Computed values

r²SCAN run on MoRu5 in P-62m finished: density of states within about 0.2 eV of the Fermi level = 0.752 states/eV per atom
r2SCAN+SOC run on Hf4GaSnN2 in P-6m2 finished: density of states within about 0.2 eV of the Fermi level = 0.378 states/eV per atom
HISS run on TaNi in P4/nmm, under biaxial strain of +1.5% in the (001) plane finished: density of states within about 0.2 eV of the Fermi level = 0.375 states/eV per atom, mean Fermi velocity = 5.993 10⁵ m/s, energy relative to the unstrained cell = 7.611 meV/atom, mean in-plane stress, positive in tension = 5.611 GPa
HSE06 run on Ni2AuGa in P4/mmm, under biaxial strain of +1.2% in the (001) plane finished: density of states within about 0.2 eV of the Fermi level = 0.176 states/eV per atom, mean Fermi velocity = 4.904 10⁵ m/s, energy relative to the unstrained cell = 2.241 meV/atom, mean in-plane stress, positive in tension = 2.073 GPa
rev-vdW-DF2 run on Ca2AgSn in Fm-3m finished: density of states within about 0.2 eV of the Fermi level = 0.435 states/eV per atom, mean Fermi velocity = 5.688 10⁵ m/s
optB88-vdW run on Cu2GeS3 in Imm2 finished: density of states within about 0.2 eV of the Fermi level = 0.087 states/eV per atom
rSCAN run on In2NAs in P3m1, under biaxial strain of -3% in the (10-10) plane finished: density of states within about 0.2 eV of the Fermi level = 0.117 states/eV per atom
PBEsol run on Au4Si in Im-3m finished: density of states within about 0.2 eV of the Fermi level = 0.297 states/eV per atom